| compound | case | functional | remark | +2/+1 CTL referenced to the VBM of amorphous InGaZnO₄ [eV] | thermodynamic transition level (+2/+1), energy below the conduction band minimum of amorphous InGaZnO₄ [eV] | +2/+1 CTL referenced to the VBM of amorphous SiO₂ [eV] | thermodynamic transition level (+2/+1), energy below the conduction band minimum of amorphous SiO₂ [eV] | +2/0 CTL referenced to the VBM of amorphous InGaZnO₄ [eV] | thermodynamic transition level (+2/0), energy below the conduction band minimum of amorphous InGaZnO₄ [eV] |
|---|---|---|---|---|---|---|---|---|---|
| a-SiO₂/a-InGaZnO₄ interface with a nearby oxygen vacancy | site in the amorphous SiO₂ film, 0.3 Å off interface 1, bonds to 1 indium, 1 silicon and 1 zinc | DFT-HSE06 | one site in one model; one charge is only metastable; a nearby site is lower; a lower state of another sort isn't counted; not converged with the cell's size; this method missed its lab check | 2.99 | -0.37 | 3.39 | 4.08 | 2.69 | -0.07 |